Calculated properties

r²SCAN run on Zr2TaC3 in I4/mmm, no. 139 finished: mean interband ε2 from 800 to 2500 nm = 9.2
r²SCAN run on Er2Al3Si2 in C2/m, no. 12 finished: mean interband ε2 from 800 to 2500 nm = 32
r²SCAN+rVV10 run on YMnB in P4/nmm, no. 129 finished: mean interband ε2 from 800 to 2500 nm = 24
r²SCAN run on ScCoGe in P4/nmm, no. 129 finished: mean interband ε2 from 800 to 2500 nm = 28